| Compound | Space group | Functional | Mean hole effective mass mh* [mₑ] | experiment |
|---|---|---|---|---|
| Cs2Ge2Se5 | P-43m | r²SCAN+rVV10, without spin-orbit coupling, averaged at 300 K, over all directions | 11.57 | - |
| calcium peroxide | Pa-3 | r²SCAN, averaged at 300 K, over all directions | 3.06 | - |
| titanium dioxide | Pbcn | r²SCAN, averaged at 300 K, over all directions | 3.20 | TiO2 (anatase, I41/amd): hole mass 0.8 m_e (298 K) |
| GeAs2O7 | P2_1 | r²SCAN+rVV10, averaged at 300 K | 5.84 | - |